Calculations on a surface N atom (bonded to H and Al, and to C of the adsorbate; accepting 2 H bonds from N, donating an H bond to N; level with the adsorbate-free surface's top heavy atom; one of 2 alike) beside reacted hexafluorobutadiene (split into C4HF5 (with H from the slab, on N) and F (with no bond to the surface)) on AlN(0001), with NH2 on three in four of the top Al atoms and NH3 on the rest (coverage 1.00 per nm²) with r²SCAN ΔSCF on r²SCAN+rVV10 geometries (remark: its lab check passed, but had no case like this; the slab has an unscreened polarization field; other products may be lower) yield a ΔBE_final(N 1s) vs. substrate peak of 0.82 eV.